Simulation summary

DFT-PBEsol gives Pt2GeSi (space group Pmn21) (+1% biaxial strain in the (010) plane) a volume per atom of 15.7 Å³ per atom.
DFT-PBEsol gives ordered Mo0.5W0.5O3 (space group P4/mmm) (+1.5% equibiaxial strain in (001)) a volume per atom of 14.0 Å³ per atom.
SevenNet-0 (machine-learned potential) gives Pb4S2SeTe (space group Pmmm) a volume per atom of 30.0 Å³ per atom.
r²SCAN+rVV10 predicts that Pb4SSe3 (space group Pmm2) has a volume per atom of 28.4 Å³ per atom.
DFT-PBE gives Ga2AlN2P (space group P3m1) (-0.75% equibiaxial strain in (0001)) a volume per atom of 13.9 Å³ per atom.
PET-OMAD-S (machine-learned potential) gives TlBiBr4 (space group Cmmm) a volume per atom of 38.9 Å³ per atom.
DFT-PBEsol predicts that Ga6SbPTe4 (space group C2/m) has a volume per atom of 23.4 Å³ per atom.
MACE-MPA-0 (machine-learned potential) predicts that PdCoSn2 (space group Pnnm) has a volume per atom of 19.0 Å³ per atom.